With r2SCAN+rVV10, we obtain for Te2S6 (Fddd, No. 70) (without spin polarization) a volumetric mass density of 3.18 g/cc and an energy of cohesion of 2.87 eV per atom.